Calculated properties

| Formula | Symmetry | Case | Theory | Remark | Result |
|---|---|---|---|---|---|
| La_Hf in the Mo(110)–m-HfO2(010)–Mo(110) capacitor stack | - | in m-HfO2, 8.0 Å from the outermost atomic plane of the electrode at interface 1, coordinated by 7 O, 9.4×10¹³ cm⁻² | r2SCAN | one site in one model; not checked against measurements | ΔE_form (Fermi level of the electrode, dhcp La and hcp Hf reference phases) 0.94 eV |
| loss of one H atom from adsorbed N2H4 to the Ru(0001) surface, leaving NH2NH* and H*, at a CH3 precoverage of 5.9 per nm² | - | 1.02 nm² surface supercell | harmonic transition-state theory on RPBE//rev-vdW-DF2 | - | log10 of the rate constant of the forward reaction in s⁻¹ at 200 °C 6.9; log10 of the rate constant of the forward reaction in s⁻¹ at 300 °C 8.0; log10 of the rate constant of the forward reaction in s⁻¹ at 400 °C 8.9; common logarithm of the rate constant of the back reaction in s⁻¹ per site, at 300 °C and unit coverages 1.9 |
| amorphous Ga-Zn-O with Ga:Zn = 1:2 | - | Ga atom (bonded to 4 O at 1.79 to 1.88 Å), undefected host, quenched structure no. 3 | r2SCAN | such values missed their lab check; a learned potential made the glass; the sign means little, as η is near 1 | ⁷¹Ga C_Q -14.3 MHz; electric field gradient asymmetry parameter 0.96 |
| AlN:Sr,Ti (4.17 and 4.17 cat%, respectively), layered hexagonal structure with the layers fixed flat | - | stress-free, Al44Sr2Ti2N48 SQS supercell, one configuration | r2SCAN+rVV10 | the same calculation in HSE06 missed its lab check | calculated electronic band gap (counting any defect levels) 1.82 eV |
| bare HfO2(-111) in the monoclinic phase | - | reaction InMe2* → InMe* + Me* (further dissociation; following InMe3 → InMe2* + Me*; the grafted In is bonded to two O of the surface), 1.31 nm² surface cell | r2SCAN+rVV10 | - | TS bond length of the new C-Hf bond 2.43 Å; TS bond length of the scissile In-C bond 2.68 Å |
| bilayer of GaSe-type Ga2SSe (Se-Ga-Ga-S from the bottom) on PtSe2 sliding from AbC AbbA to AbC BccB stacking | - | registry given bottom first, anions in caps, strained to a shared lattice constant a | LDA | not checked against measurements; the LDA lacks long-range dispersion | interlayer binding energy (in AbC AbbA stacking) 10.70 meV/Å² |
| amorphous In-Ga-O with In:Ga = 1:1 | - | Ga atom (with a share of the trapped electrons; neighbours O at 1.84, 1.94, 2.06 and 2.21 Å; nearest metal In at 2.69 Å; 1.7 Å from the defect) at an O vacancy holding one H (charge -1; as H on metal; the missing O was bonded to 3 In and 1 Ga; nearest metals Ga at 1.7 Å, In at 2.0 Å, In at 2.4 Å, In at 2.7 Å and In at 2.9 Å) | HSE06 on r2SCAN geometries | such values missed their lab check; a learned potential made the glass; the structure isn't a minimum in HSE06; it may ionize in a larger cell; metals trap two of the electrons, and in HSE06 such forms are almost never as stable as charge +1 | ⁷¹Ga C_Q 22.2 MHz; electric field gradient asymmetry parameter 0.85 |
| amorphous InGaZnO4 | - | In atom (bonded to 5 O; 2.73 Å from the defect) at an O vacancy with one H 2.7 Å away (charge -1; as H on metal; the missing O was bonded to 1 In and 3 Zn; the metals nearest to the vacant site are In at 1.4 Å, Zn at 2.2 Å, Zn at 2.4 Å, Zn at 3.0 Å and In at 3.2 Å) | LAK on r2SCAN geometries | such values missed their lab check, which had only other elements; a learned potential made the glass; metals trap two of the electrons, and in HSE06 such forms are almost never as stable as charge +1; includes a lasting rearrangement of the glass | C_Q(¹¹⁵In) 269 MHz |
| amorphous In-Ga oxide (In:Ga = 1:5) | - | O atom (bonded to 3 Ga; 2.62 Å from the defect) at an O vacancy holding one H (charge -1; as H on metal; the missing O was bonded to 3 Ga; nearest metals Ga at 1.8 Å, Ga at 1.8 Å, Ga at 2.0 Å, Ga at 3.3 Å and Ga at 3.6 Å) | r2SCAN | such values missed their lab check; a learned potential made the glass; metals trap two of the electrons, and in HSE06 such forms are almost never as stable as charge +1 | C_Q(¹⁷O) 5.22 MHz; electric field gradient asymmetry parameter 0.44 |
| BP (F-43m) with 6.25% of the B atoms replaced by Si (2.7×10²¹ cm⁻³) | - | periodically repeated neutral dopants, lattice constants fixed at the undoped r2SCAN values, no SOC | LAK on r2SCAN geometries | not checked against measurements | Fermi energy measured from the bottom of the conduction band for rigid filling of the undoped host bands with as many electrons 0.460 eV; DOS at the Fermi level in the rigid-band approximation (undoped host, same electron density) 9.4e+21 per eV per cm³ |
| HfZrO4 | Pc | Al on Zr's site next to Sc on Hf's site, polar orthorhombic phase, Hf and Zr in alternate (001) planes, charge -1, spin 1/2, about C1 symmetry, nucleus: Al with 6 O at 1.92 to 2.00 Å, part of the defect, 1.94 Å from the atom with the most spin | HSE06 | this charge is never the stable one; the isotropic part lacks core polarization | principal ²⁷Al hyperfine coupling of smallest magnitude -23.4 MHz; intermediate-magnitude principal component of A(²⁷Al) -26.3 MHz; aluminum-27 A-tensor principal value with the largest magnitude -26.6 MHz |
| SiMe4 adsorbed on fluorinated bixbyite Y2O3(111), with 3.1 bridging F per nm² | - | coverage 0.52 per nm², intact | ωB97M-V//r2SCAN+rVV10 | not checked against measurements | adsorption energy, negative when adsorption is favourable -0.71 eV |
| monoclinic zirconium(IV) oxide | #14 | aluminum–lanthanum complex (Al(Zr)–La(Zr)), charge -1, spin 1/2, about C1 symmetry, nucleus: Zr with 7 O at 2.08 to 2.22 Å, 3.1 Å from the atom with the most spin | PBEsol on HSE06 geometries | this charge is never the stable one | quadrupolar coupling constant of ⁹¹Zr -21.7 MHz; ∫(ρ↑ − ρ↓) dV over the atom's Voronoi cell -0.004 electrons |
| surface reaction HCl(a) → Cl(a) + H(a) over Al-terminated Al3Ti(110) precovered by Cl at 11.4 per nm² | - | 1.4 nm² surface supercell | harmonic transition-state theory on r2SCAN+rVV10//rev-vdW-DF2 | the same calculation in rev-vdW-DF2 missed its lab check on clean surfaces' barriers; the surface itself rearranges; the layer rearranges into a lower form than its reference; an adsorbed state may be short-lived; the layer has a lower arrangement that the search missed; counts from the reactant's rearranged layer; the top may be too high, as its layer is in a higher form than the reactant's; may include a further rebuilding of the surface | log10 of the rate constant of the forward reaction in s⁻¹ at 200 °C 5.7; log10 of the rate constant of the forward reaction in s⁻¹ at 300 °C 6.7; log10 of the rate constant of the forward reaction in s⁻¹ at 400 °C 7.3; common logarithm of the rate constant of the back reaction in s⁻¹ per site, at 300 °C and unit coverages 1.1 |
| RhAl(110) slab with one Sc atom substituted at the Al site 4.3 Å below its Al/Rh-terminated surface | - | - | rev-vdW-DF2 | - | h_Sc above the clean-surface top atomic plane -4.28 Å; Sc off-centering distance 0.03 Å; shortest Sc–Rh distance 2.61 Å; shortest Sc–Al distance 3.00 Å; net Bader charge of Sc 1.43 e; Δr_max (host atoms) 0.10 Å |
| PtAl2 (platinum dialuminide) | #225 | free-standing 2.29 nm thick (110) film, 11 atomic layers thick, [1-10] transport direction, T = 300 K | RPBE on rescaled r2SCAN geometries | not checked against measurements | G_ball/W (ΔEF = -0.2 eV) 19.9 G₀/nm; G_ball/W (ΔEF = -0.1 eV) 20.5 G₀/nm; G_ball/W (ΔEF = +0.1 eV) 20.3 G₀/nm; G_ball/W (ΔEF = +0.2 eV) 20.7 G₀/nm |
| single Ti adatom at a close-packed step of Pt(100) | - | - | transition-state theory on PBEsol with r2SCAN+rVV10's prefactor | the same calculation in r2SCAN+rVV10 missed its lab check on barriers; the adatom is metastable, as it's lower once it enters or rearranges the surface; the prefactor is assumed, and may be tenfold off | exchange rate per path for step descent at 25 °C 54000 s⁻¹; exchange rate per path for step descent at 100 °C 2.1e+06 s⁻¹; exchange rate per path for step descent at 250 °C 1.3e+08 s⁻¹; exchange rate per path for step descent at 400 °C 1.3e+09 s⁻¹ |
| AlSc | #221 | sulfur interstitial migration, P_H2S = P_H2 = 1 bar, hypothetical dilute solution with compound formation suppressed | RPBE + harmonic transition-state theory on rescaled r2SCAN geometries and vibrations | not checked against measurements; the whole cell distorts at a saddle, so it may depend much on the cell's size | log10 permeability in atoms/(m·s) at 100 °C 6.1; log10 permeability in atoms/(m·s) at 400 °C 12.3; log10 permeability in atoms/(m·s) at 800 °C 15.3 |
| HCl adsorbed on Ni-terminated δ-Ni2Si(100) (axes b < a < c) precovered with 11.5 H per nm² | - | 1.05 nm² surface supercell | rev-vdW-DF2 | an adsorbed state may be short-lived | closest Cl(ads)–Ni(surf) contact 2.40 Å; d_Cl–H of the adsorbed species 1.30 Å |
| amorphous oxide with a metal composition of In:Ga:Zn = 3:1:1 | - | In atom (bonded to 6 O; to 5 O without the defect; 2.85 Å from the defect) at interstitial H (charge -1; as a hydroxyl; nearest metals In at 2.6 Å, Zn at 2.8 Å, In at 2.8 Å, In at 2.9 Å and In at 3.0 Å) | LAK on r2SCAN geometries | such values missed their lab check, which had only other elements; a learned potential made the glass; it may ionize in a larger cell; metals trap two of the electrons, and in HSE06 such forms are almost never as stable as charge +1; includes a lasting rearrangement of the glass | C_Q(¹¹⁵In) -227 MHz |
| amorphous MgAl2O4 | - | reaction Al-O + HF → Al-F + H-O of one molecule with one Al-O bond, at one 1.76 Å bond picked for a low transition state, with the attacked Al bonded to 4 O, and the leaving O to 2 Al and 1 Mg at angles of 109° and 151° to the bond, with the molecule beside it, before it reacts | r2SCAN+rVV10 | a learned potential made the glass; other bonds change too | interatomic distance from the attacked Al center to the leaving-group O 1.80 Å; Al–F_mol distance at the attacked Al 2.91 Å; distance d(F–H) between the molecule's F and the H being transferred 1.02 Å; leaving O–transferred H separation 1.43 Å |
| GaN:Ca,Si (8.33 and 8.33 cat%, respectively), layered hexagonal structure with the layers fixed flat | - | in-plane lattice fixed to that of wurtzite (0001) at +2% biaxial strain, one Ga40Ca4Si4N48 special quasirandom structure | LDA | not checked against measurements | a-axis lattice constant 3.240 Å; cell length c 4.756 Å |
| hydrogenated amorphous silicon carbide (SiC:H) with 42% H (modelled as Si40C44H60) | - | reaction Si-CH3 + CH3OH → Si-OCH3 + CH4 of one molecule with one Si-CH3 bond, at one 1.88 Å bond picked as typical, with the attacked Si bonded to 4 C, and the leaving C to 3 H and 1 Si at angles of 106°, 108° and 120° to the bond, with the molecule beside it, before it reacts | r2SCAN+rVV10 | the glass is a bond-switching model | Bader charge on the attacked Si atom 2.78 e; Bader charge on the leaving C atom -0.76 e; net Bader charge on the reacting molecule's O -1.19 e; net atomic charge of the transferred H from Bader analysis 0.60 e |
| wurtzite GaN with 25% Zn and 25% Ge on the cation sublattice | - | fully relaxed, single Ga24Zn12Ge12N48 SQS, single domain | r2SCAN+rVV10 | - | clamped-ion piezoelectric coefficient e33 -0.88 C/m²; internal-strain contribution to the piezoelectric constant e33 1.57 C/m²; clamped-ion elastic stiffness constant c33 454 GPa |